Simulation summary

a-InGaZnO₄ obtained at a quenching rate of 3 K ps⁻¹, O atom (neighbours Ga at 1.84 Å (which has 3 O), Zn at 1.93 Å (4 O), In at 2.10 Å (6 O); 3.04 Å from the defect) at an O vacancy (charge +1; the missing O was bonded to 2 Ga and 1 Zn; nearest metals Ga at 1.6 Å, Zn at 1.7 Å, Ga at 2.1 Å, Zn at 3.6 Å and Zn at 3.6 Å) / LAK on r2SCAN geometries (remark: a learned potential made the glass; this form is never the stable one in HSE06) / integrated s spin density within the atom's PAW sphere 0.005 electrons / atomic p spin population (PAW sphere) 0.059 electrons
In-Ga-Zn oxide (amorphous, 2:3:1 metal atomic ratio), In atom (neighbours O at 2.12, 2.20, 2.22, 2.25, 2.28 and 2.33 Å; nearest metal Zn at 3.15 Å; 4.9 Å from the defect) at an O vacancy (charge +1; the missing O was bonded to 2 In and 2 Ga; nearest metals In at 2.0 Å, In at 2.4 Å, Ga at 2.4 Å, Ga at 2.7 Å and Zn at 3.1 Å) / HSE06 on r2SCAN geometries (remark: a learned potential made the glass; it may ionize in a larger cell; this form is never the stable one in HSE06) / integrated s spin density within the atom's PAW sphere 0.005 electrons / atomic p spin population (PAW sphere) 0.001 electrons / atomic d spin population ρd within the PAW radius 0.000 electrons
amorphous Ga-Zn oxide (Ga:Zn = 1:1), Zn atom (neighbours O at 1.93, 1.95, 1.95 and 2.11 Å; nearest metal Zn at 2.75 Å; 3.79 Å from the defect) at an O vacancy (charge +1; the missing O was bonded to 1 Ga and 2 Zn; nearest metals Ga at 1.6 Å, Zn at 1.8 Å, Zn at 2.3 Å, Ga at 3.1 Å and Ga at 3.5 Å) / r2SCAN (remark: a learned potential made the glass; this form is never the stable one in HSE06) / integrated s spin density within the atom's PAW sphere -0.001 electrons / atomic p spin population (PAW sphere) -0.001 electrons / atomic d spin population ρd within the PAW radius 0.001 electrons
amorphous In-Zn mixed oxide with a molar In-to-Zn ratio of 1:3, Zn atom (neighbours O at 2.08, 2.09, 2.12, 2.12 and 2.18 Å; H at 1.89 Å; nearest metal Zn at 2.82 Å; 1.89 Å from the defect) at interstitial H (charge 0; as H on metal; nearest metals Zn at 1.9 Å, Zn at 2.2 Å, Zn at 2.7 Å, Zn at 2.7 Å and Zn at 2.9 Å) / HSE06 on r2SCAN geometries (remark: a learned potential made the glass; this form is never the stable one in HSE06) / integrated s spin density within the atom's PAW sphere -0.004 electrons / atomic p spin population (PAW sphere) 0.005 electrons / atomic d spin population ρd within the PAW radius 0.028 electrons